Calculated properties

| compound | space group | theory | result | observed |
|---|---|---|---|---|
| NaLiCO3 | P-6 | r²SCAN | nearest neighbours (C–O) 1.28 Å; nearest neighbours (Li–O) 1.86 Å; nearest neighbours (Na–O) 2.33 Å | - |
| monoclinic KNa$_2$PbF$_8$ | P2/m, no. 10 | r²SCAN | electron density of states mass 20 m_e; effective density of conduction states at 300 K 2.3e+21 per cm³; distance to the next conduction band of its spin 1.74 eV; hole density of states mass 24 m_e; effective density of valence states at 300 K 2.9e+21 per cm³; distance to the next valence band of its spin 0.16 eV | - |
| TlGa(SeO4)2 | C2/m | r²SCAN + spin-orbit coupling | valence spin splitting 0.00 meV; valence spin splitting coefficient α 0.00 eV Å; conduction spin splitting 0.00 meV; conduction spin splitting coefficient α 0.00 eV Å | - |
| rhombohedral PdO$_2$ | R$\bar{3}$m, no. 166 | r²SCAN+rVV10 | mean electron effective mass 1.20 electron masses | - |
| monoclinic Zn$_5$Ga$_7$ | C2/m, no. 12 | r²SCAN | absorption of a small sphere in water (400 to 700 nm) 2.7 μm²/μm³; absorption of a small sphere in water (700 to 1350 nm) 0.76 μm²/μm³ | - |
| FeAgZn2 | R-3m | r²SCAN | colour CIELAB (L*) 84; colour CIELAB (a*) -2; colour CIELAB (b*) 10; colour CIELAB (C*) 10 | - |
| YCrI6 | C2 | HSE06 | calculated band gap 1.89 eV | - |
| monoclinic AlPO$_4$ | C2, no. 5 | r²SCAN | shear modulus 17.1 GPa; Young's modulus 34.0 GPa; Poisson ratio 0.00; density 2.09 g/cm³; hydrostatic bulk modulus 10.6 GPa; universal anisotropy index 2.4 | AlPO4 (berlinite, P3121): shear modulus 33 GPa (298 K, isotropic average, constant electric field), bulk modulus 36 GPa (single crystal, isothermal, pressure derivative assumed 4, static compression); AlPO4 (phase not stated): density 2.56 g/cm³ (296 K); AlPO4 (α-quartz type, P3121): Poisson's ratio 0.09 (298 K, Hill average from single-crystal constants, ultrasonic pulse) |
| orthorhombic AgZn$_4$ | Immm, no. 71 | r²SCAN | states at the Fermi level per eV per atom of its element (Ag 4d) 0.031; states at the Fermi level per eV per atom of its element (Zn 3d) 0.005 | - |
| Ca6AuIn5 | Cmmm | r²SCAN | elastic constant (C44) 35.3 GPa; elastic constant (C55) 38.1 GPa; elastic constant (C66) 7.1 GPa | - |
| triclinic C$_{30}$H$_{44}$S$_4$ | P$\bar{1}$, no. 2 | r²SCAN+rVV10 | mean Bader basin volume (C) 8.9 Å³; mean Bader basin volume (H) 6.8 Å³; mean Bader basin volume (S) 25.3 Å³ | - |
| La4PdAg | P4/mcc | r²SCAN | electrons per atom (filled shells, Ag 4d) 9.7; band centre from the Fermi level (filled shells, Ag 4d) -5.20 eV | - |
| Ni4ErAs2 | P4_2/mnm, No. 136 | r²SCAN | field gradient Vzz (Ni) -1.51 ×10²¹ V/m²; field gradient's asymmetry (Ni) 0.05; quadrupole coupling size (Ni) 5.91 MHz; highest NQR line (Ni) 2.96 MHz; field gradient Vzz (As) 6.46 ×10²¹ V/m²; field gradient's asymmetry (As) 0.70 | - |
| monoclinic Tl$_2$PbNiO$_6$ | C2, no. 5 | r²SCAN+U | sizes of spin moments (with spin-orbit coupling, Ni) 1.66 μB | - |
| rhombohedral CoFeN$_2$ | R3m, no. 160 | HSE06 | calculated band gap 0.58 eV | - |
| monoclinic KScCrBr$_6$ | C2/c, no. 15 | r²SCAN+U+rVV10 | effective density of valence states at 300 K 6e+20 per cm³; distance to the next valence band of its spin 0.00 eV; distance to the valence top of the other spin 1.76 eV | - |
| Rb2K4Zn2O5 | C2/m | r²SCAN shifted to the HSE06 gap | refractive index at 589 nm (at 43° from c) 1.70; refractive index at 589 nm (along b) 1.79; refractive index at 589 nm (at 41° from a) 1.81 | - |
| orthorhombic Y$_3$Ga$_3$Si$_2$ | Cmcm, no. 63 | r²SCAN | electrons per atom (filled shells, Si 3p) 2.9; band centre from the Fermi level (filled shells, Si 3p) -3.48 eV | - |
| orthorhombic Cs$_4$AgI$_3$ | Cmmm, no. 65 | HSE06 | calculated least direct gap 2.68 eV; calculated band gap with spin-orbit coupling 2.66 eV; calculated least direct gap with spin-orbit coupling 2.68 eV | - |
| triclinic RbCdGeP$_2$ | P$\bar{1}$, no. 2 | r²SCAN+rVV10 | formation energy -0.36 eV per atom | - |
| cubic TaSi | P2$_1$3, no. 198 | r²SCAN | permittivity at 633 nm (ε1) 5.4; permittivity at 633 nm (ε2) 20 | - |
| monoclinic CaAgSbTe$_3$ | P2$_1$/m, no. 11 | r²SCAN + spin-orbit coupling | valence spin splitting 0.00 meV; valence spin splitting coefficient α 0.00 eV Å; conduction spin splitting 0.00 meV; conduction spin splitting coefficient α 0.00 eV Å | - |
| orthorhombic BaInAs | Pnma, no. 62 | r²SCAN+rVV10 | shear modulus 24.9 GPa; Young's modulus 61.9 GPa; Poisson ratio 0.24; density 5.73 g/cm³; hydrostatic bulk modulus 40.1 GPa; universal anisotropy index 0.09 | - |
| hexagonal CaPdIn | P$\bar{6}$2m, no. 189 | r²SCAN | states at the Fermi level 0.59 per eV per atom | - |